Simulation summary

Formula & System & Theory & Remark & Lattice thermal conductivity κ$_L$ at 300 K including only the force-constant perturbation of the defect [W/m-K] \\
\hline
4H-silicon carbide & Mn at the Si position, 4H polytype, quasi-cubic (k) Si site, charge +1, 2 unpaired electrons, no free-carrier scattering, 1e20 defects/cm³, averaged over directions & r²SCAN + T-matrix and Boltzmann transport & this method missed its lab check on dopants that give free carriers; the defect's scattering is probably a little low; leaves out scattering by the defect's spin or reorientation & 321 \\